Computed values

formula  symmetry  case  theory  remark  result
(111) generalized stacking fault at the midpoint of the 1/6[11-2] shear in an fcc Ag0.917Al0.083 random solid solution  -  in the absence of segregation  r2SCAN  rough  normal expansion of the fault 0.07 Å
Ge  Fd-3m  intrinsic-type stacking fault on the (111) plane  r2SCAN  -  dilatation normal to the fault plane 0.029 Å
InAs  F-43m  coherent twin interface on the (111) plane, rotational twin, 2% biaxial compressive strain in-plane  r2SCAN  -  dilatation normal to the fault plane 0.002 Å; electron potential energy discontinuity at the fault, positive if higher on the cation-face side 0.005 eV
the intrinsic stacking fault on (111) in a random zinc-blende Cd0.5Hg0.5Te alloy  -  without segregation  r2SCAN  -  normal expansion of the fault 0.021 Å
ZnO  P63mc  inversion domain boundary of the type IDB* on (10-10), under 3% compressive strain along the plane's normal, counting the work against that constant stress  r2SCAN  -  dilatation normal to the fault plane 0.063 Å
BeSe  F-43m  twin lamella three spacings thick on (111), both faces together  r2SCAN  -  dilatation normal to the fault plane 0.034 Å; electron potential energy discontinuity at the fault, positive if higher on the cation-face side -0.011 eV
Ru  Fm-3m  coherent twin boundary on (111), under 2% tensile biaxial strain in the plane  r2SCAN  rough  dilatation normal to the fault plane -0.05 Å
(111) intrinsic stacking fault in a zinc-blende Ga0.5Al0.5P random alloy  -  in the absence of segregation  r2SCAN  -  normal expansion of the fault 0.028 Å
the intrinsic stacking fault on (111) in a random zinc-blende Cd0.25Zn0.75Te alloy  -  without segregation  r2SCAN  -  normal expansion of the fault 0.027 Å
Si  Fd-3m  intrinsic stacking fault on (111), under 2% compressive biaxial strain in the plane  r2SCAN  -  dilatation normal to the fault plane 0.026 Å
Pt3Ti  Pm-3m  superlattice extrinsic stacking fault (SESF) on (111), displacement vector 1/3[-1-12] on each of two successive planes  r2SCAN  rough  dilatation normal to the fault plane 0.01 Å
Cu3Pd  Pm-3m  coherent twin boundary on (111)  r2SCAN  rough  dilatation normal to the fault plane -0.02 Å
ZnSe  F-43m  intrinsic-type stacking fault on the (111) plane, n = 2×10²⁰ cm⁻³  r2SCAN  -  dilatation normal to the fault plane 0.025 Å
SiC  F-43m  (110) APB, with an in-plane translation away from the ideal structure  r2SCAN  -  dilatation normal to the fault plane 0.09 Å
GaAs  P63mc  (0001) extrinsic stacking fault  r2SCAN  -  dilatation normal to the fault plane -0.056 Å; electron potential energy discontinuity at the fault, positive if higher on the cation-face side -0.001 eV
ZnS  F-43m  intrinsic-type stacking fault on the (111) plane, hole concentration 2×10²⁰ cm⁻³  r2SCAN  -  dilatation normal to the fault plane 0.023 Å
Cu  Fm-3m  four-layer hexagonal inclusion on (111), two-interface total  r2SCAN  rough  dilatation normal to the fault plane 0.03 Å
GaN  P63mc  growth-type intrinsic stacking fault (I1) on (0001), compressed by 3% perpendicular to the plane, with the work term for that constant stress included  r2SCAN  -  dilatation normal to the fault plane 0.008 Å; electron potential energy discontinuity at the fault, positive if higher on the cation-face side -0.132 eV
AlAs  F-43m  coherent twin interface on the (111) plane, rotation twin, hole density of 2×10²⁰ /cm³ in the valence band  r2SCAN  -  dilatation normal to the fault plane 0.016 Å
Cu3Pt  Pm-3m  intrinsic superlattice stacking fault (S-ISF) on (111), one half-crystal displaced by 1/3[-1-12] relative to the other  r2SCAN  rough  dilatation normal to the fault plane -0.02 Å
WSi2  I4/mmm  stacking fault in the (110) plane, one half-crystal displaced by 1/4[1-11] relative to the other  r2SCAN  rough  dilatation normal to the fault plane -0.06 Å